Computed values

Formula; Space group; System; Method; Remark; Result
gas-phase dissociative ionization e⁻ + LaCl2(OtBu) → LaCl2 + OtBu⁺ (rearranged) + 2 e⁻; -; -; r²SCAN-D4//ωB97X-D3(BJ); not checked against measurements; thermodynamic threshold energy at 0 K 10.79 eV
NbAl3; I4/mmm; Cl migration by the interstitial mechanism, in the fastest direction, within the (001) plane, under 1 bar of Cl2, as if the solution stayed dilute and no compound formed; PBEsol + harmonic transition-state theory on rescaled r²SCAN geometries and vibrations; not checked against measurements; "log₁₀[Φ/(atoms m⁻¹ s⁻¹)] at 100 °C -55.8; log₁₀[Φ/(atoms m⁻¹ s⁻¹)] at 400 °C -23.0; log₁₀[Φ/(atoms m⁻¹ s⁻¹)] at 800 °C -7.7"
amorphous mixed oxide of indium, gallium and zinc in the atomic proportions 2:3:1; -; "Ga atom (bonded to 4 O; 3.62 Å from the defect) at an O vacancy holding one H (charge +1; as H on metal; the missing O was bonded to 3 In and 1 Ga; nearest metals In at 2.3 Å, In at 2.4 Å, Ga at 2.4 Å, In at 2.5 Å and Ga at 2.8 Å)"; r²SCAN; "not checked against measurements; a learned potential made the glass; without the cell's charged background, about 0.2 eV higher per unit of positive charge; with the core hole its sign may differ"; "Ga 1s BE shift (initial state only) vs. mean Ga BE of the defect-free film 0.52 eV; Ga 1s binding energy shift without final-state effects, relative to the same atom in the absence of the defect 0.13 eV"
3C-silicon carbide; -; Sn-for-C substitution, q = +3, 2S = 3, no scattering by free electrons or holes; HSE06 (partly with r²SCAN force constants) + T-matrix and Boltzmann transport; "the same calculation in r2SCAN missed its lab check on dopants that give free carriers; the defect's scattering is probably a little low; leaves out scattering by the defect's spin or reorientation; may not be converged in the phonon mesh; rough, as it's largely extrapolated to long waves; from a small supercell, whose images affect the defect strongly"; lattice thermal conductivity κL (300 K, 1e21 defects/cm³) 50.6 W m-1 K-1
aqueous-phase rupture of the Si–O linkage by H₃PO₄ in hafnium silicate modeled as the cluster Si(OH)₃-OHf(OH)₃; -; microsolvated by 3 extra waters, 1 mol/L etchant, associative route; LC-ωPBE-D3(BJ)/SMD//B3LYP-D4; "this method missed its lab check; includes the metal's uptake of water; the metal may hold too few waters; forms with a further bridge, which can be much lower, were left out"; free energy of the Si–O bond-breaking transition state TS4 relative to the isolated reactants at 25 °C 2.4 kJ/mol
Ti₃AlC(001)/monoclinic HfO₂(001)/Ti₃AlC(001); -; "C atom (bonded to 5 Ti at 2.00 to 2.17 Å; 2.1 Å from the defect's centre; 2.0 Å into the electrode from the electrode's outer plane) at a Ti vacancy (4.1 Å into the electrode from the electrode's outer plane) in a stack"; PBEsol ΔSCF on r²SCAN geometries; "atoms' shifts narrowly missed their lab check; one small model of the interface; the stack's own moments are left out"; "Fermi-level-referenced C 1s binding energy (calibrated with one measured line) 281.99 eV; C 1s XPS chemical shift from the mean line of the electrode interior in the defect-free stack -0.36 eV; C 1s core-level shift in the initial-state approximation, relative to the average for atoms inside the electrode in the absence of the defect -0.21 eV; C 1s final-state shift vs. the mean peak position in the electrode interior in the absence of the defect -0.15 eV"
threefold-coordinated Ge with two Si and one Ge neighbours and an unpaired dangling bond, near SiO₂ on relaxed Si₀.₅Ge₀.₅(001); -; 0.5 Å into the Si0.5Ge0.5 from interface 2, total charge 0, reaction: Ge• + HCl → Ge-Cl + H; r²SCAN; "one path at one site in one model; a route with other bond changes is lower; the released atom ends up bonded, not free; only H's modes are counted; not checked against measurements"; "ZPE(TS) − ZPE(initial state), H isotope -0.130 eV; zero-point energy contribution to the forward reaction barrier for deuterium -0.092 eV; change in reverse barrier height due to zero-point energy, H case -0.147 eV; ΔE_ZPE,rev (D) -0.104 eV; zero-point vibrational energy (ZPVE) correction to the energy of reaction, with H 0.016 eV; ΔZPE of reaction for D 0.012 eV"
hydrogen-terminated Ge(001)-2×1 surface; -; reaction GeH3(g) + H* → GeH4(g) (abstraction by a radical) at a surface Sn atom next to Ge, 2.56 nm² surface cell; HSE06-D3(BJ)//r²SCAN+rVV10 with a ωB97M-V cluster correction; "r2SCAN+rVV10 missed its lab check on barriers; no saddle was found"; Ea,overall incl. desorption (largest energy increase from any state to a later one) 0.20 eV
the reaction cyclo[CH(SiI3)CHCHCHCH]* → (Cp)* + SiI3* on Si-terminated C49-TiSi2(021) (axes a < c < b); -; -; harmonic transition-state theory on RPBE//rev-vdW-DF2; "the surface itself rearranges; an adsorbate has partly split"; 300 °C reverse rate constant per site at unit coverages, log10(k/s⁻¹) 2.7
(0001) face of beta-Si₃N₄ carrying 6.0 NH₂ sites and 6.0 NH sites per nm²; -; "band of the symmetric Si-N stretch of NH bonded to two Si (mixed with the skeletal bend at Si bonded to C, N and two O; antisymmetric Si-O stretch of O bonded to C and Si; the higher in wavenumber of 2 such; one mode per cell) at the reacting site after the step N-H* + Si(nPr)(OMe)3 → N-Si(nPr)(OMe)2* + MeOH, cell area 1.5 nm²"; GGA-PBEsol; "such values missed their lab check in r2SCAN+rVV10; the product may have lower forms"; harmonic frequency 794 cm⁻¹
monoclinic zirconium dioxide; -; complex of a Sc-for-Zr substitution and a Sc-for-Zr substitution, global-minimum configuration found for each charge state; HSE; not checked against measurements; "lowest principal elastic dipole moment at charge 0 (positive sign: defect expands the lattice) -5.3 eV; intermediate eigenvalue of the elastic dipole tensor in charge state 0 (positive for lattice expansion) -1.9 eV; highest principal component of the elastic dipole tensor, P_max (charge state 0, positive for expansion of the host) 3.3 eV"
borophosphosilicate glass with a 3:2:14 molar ratio of boron to phosphorus to silicon (model composition Si₂₈B₆P₄O₇₅); -; reaction B-O + CH3OH → B-OCH3 + H-O of one molecule with one B-O bond, attack on B in one BO3 unit, breaking a representative 1.36 Å bond to the O that bridges 1 B and 1 Si at 124°; PBE0-D3(BJ) on r²SCAN+rVV10 geometries; the glass is a bond-switching model; "calculated zone-center band gap of the bare supercell before adding the molecule 7.73 eV; calculated Γ-point band gap of the supercell in the pre-reaction complex 7.19 eV; calculated zone-centre energy gap of the cell at the reaction's saddle point 7.74 eV; calculated product-state energy gap of the cell at the Gamma point 7.74 eV"
amorphous In-Zn oxide (In:Zn = 5:1); -; "O atom (bonded to 3 In and 1 Zn; 3.33 Å from the defect) at an O vacancy (charge +2; the missing O was bonded to 4 In; nearest metals In at 2.0 Å, In at 2.5 Å, In at 2.9 Å, In at 3.0 Å and Zn at 3.2 Å)"; LAK on r²SCAN geometries; "such values missed their lab check; a learned potential made the glass; includes a lasting rearrangement of the glass; the sign means little, as η is near 1"; ¹⁷O NMR quadrupolar coupling parameter C_Q 1.38 MHz
RuF4 adsorbed on Al-terminated RuAl(100) precovered with 7.4 C per nm²; -; 1.07 nm² cell; optB88-vdW//rev-vdW-DF2; "the same calculation in rev-vdW-DF2 missed its lab check on clean surfaces; the surface itself rearranges; the layer rearranges into a lower form than its reference; the search may have missed a lower arrangement of the layer"; "adsorption energy E_ads (negative = bound) -8.23 eV; ΔΔE_ads vs. clean surface (positive = weaker binding) 0.39 eV"
hydroxylated α-Al2O3(0001), with 15.3 bridging OH per nm²; -; band of the Si-O stretch of O bonded to two Al and Si (one mode per cell) at the reacting site after the step O-H* + O-SiMe2(NMe2)* → (O)2SiMe2* + HNMe2 (earlier: SiMe2(NMe2)2 binds at O-H and loses NMe2 as HNMe2), 1.4 nm² cell; GGA-PBEsol; "not checked against measurements; the product may have lower forms; rough, from few k-points"; infrared band strength per cell, summed over the two in-plane axes 220 km/mol
gas-phase dissociative ionization e⁻ + RhCp(CO)(thf) → Rh(CO)(thf)⁺ + Cp + 2 e⁻; -; thf: tetrahydrofuran; r²SCAN-D4//ωB97X-D3(BJ); "not checked against measurements; a ground state's spin is unsure"; thermodynamic threshold energy at 0 K 9.66 eV
CH₃CHI on Ru(0001) with 1.3 DMBD nm⁻² preadsorbed; -; 1.59 nm² cell, dmbd: 2,3-dimethylbutadiene; RPBE//rev-vdW-DF2; "the same calculation in rev-vdW-DF2 missed its lab check on clean surfaces; the clean surface's cell may differ in width"; ΔΔE_ads vs. clean surface (positive = weaker binding) 0.03 eV
amorphous In-Zn mixed oxide with a molar In-to-Zn ratio of 1:5; -; "Zn atom (bonded to 4 O; 3.06 Å from the defect) at an O vacancy (charge +2; the missing O was bonded to 4 Zn; nearest metals Zn at 2.1 Å, Zn at 2.4 Å, Zn at 2.5 Å, Zn at 3.1 Å and Zn at 3.2 Å)"; r²SCAN; "such values missed their lab check; a learned potential made the glass; includes a lasting rearrangement of the glass"; "C_Q (e²qQ/h) of ⁶⁷Zn 24.0 MHz; asymmetry parameter η of the electric field gradient tensor 0.54"
Si dangling bond (backed by three N) after S addition, near the interface of Si₃N₄ on the polar faces of GaN; -; a-Si₃N₄/GaN(000-1) N-face, interface 2, 1.0 Å into the a-Si₃N₄; HSE; "one site in one model; a metastable level; a lower structure may be missing; the passivant also bonds to other atoms; its rebonding leaves an atom further out short of a bond; involves a charge at which the stack's own anions bond to each other; this method missed its lab check"; ε(+1/0) − E_VBM, GaN 2.51 eV
germanium (100)-(2×1) surface passivated with one OH and one H per dimer, OH groups in a line on one side of the dimer row; -; reaction O-H* + InMe3 → O-InMe2* + CH4 (first ligand exchange), 1.28 nm² surface cell; rev-vdW-DF2//r²SCAN+rVV10; r2SCAN+rVV10 missed its lab check on barriers; "activation energy with respect to the adsorbed reactant 0.74 eV; transition state energy with respect to the isolated reactants -0.15 eV; reverse activation barrier measured from the adsorbed final state 1.63 eV; Ea,overall incl. desorption (largest energy increase from any state to a later one) 0.74 eV"
an α-In2Se3-type monolayer of GaInSeTe2 (Te-Ga-Se-In-Te from the bottom); -; the polar form is the one with its fourfold metal below, in the reversed form with its fourfold metal above, on the polar form's lattice; r²SCAN+rVV10; "not checked against measurements; the reversed form is unstable"; out-of-plane electrostatic potential difference Δφ, vacuum above minus below 0.846 V
amorphous Ga-Zn mixed oxide with a molar Ga-to-Zn ratio of 2:1; -; "O atom (bonded to 3 Ga; 2.63 Å from the defect) at an O vacancy holding two H (charge 0; as two H on metals; the missing O was bonded to 2 Ga and 1 Zn; nearest metals Ga at 1.7 Å, Zn at 1.8 Å, Ga at 2.1 Å, Ga at 3.0 Å and Ga at 3.3 Å)"; r²SCAN; "not checked against measurements; a learned potential made the glass; with the core hole its sign may differ"; "O 1s BE shift (initial state only) vs. mean O BE of the defect-free film 0.41 eV; O 1s binding energy shift without final-state effects, relative to the same atom in the absence of the defect 0.07 eV"
initially bare rutile SnO2(110), after replacing 7.0 O per nm² by S; -; reaction O(surface) + 1/2 S2(g) → S(surface) + 1/2 O2(g), 1.29 nm² surface cell; r²SCAN+rVV10; "not checked against measurements; sensitive to the slab's thickness"; average reaction energy from zero to this coverage 1.25 eV
short-circuited TiN(111)/Al₀.₆₇Sc₀.₃₃N(0001)/TiN(111) capacitor with a wurtzite film and Ti-terminated electrodes; -; 8 cation planes thick, ordered alloy with zigzag chains of the rarer cation, rock-salt TiN strained to fit the film, single domain, with Si in place of all the outermost cations at its top interface, polarized away from the top interface, planes counted from the interface that the polarization points away from; r²SCAN+rVV10; "not checked against measurements; the electrode is strained by up to 5.6%; an interface reacted"; "N(EF) in cation plane 1 0.027 per eV per cation; N(EF) in cation plane 2 0.017 per eV per cation; N(EF) in cation plane 3 0.0040 per eV per cation; N(EF) in cation plane 4 0.00074 per eV per cation; N(EF) in cation plane 5 0.00023 per eV per cation; N(EF) in cation plane 6 0.00071 per eV per cation"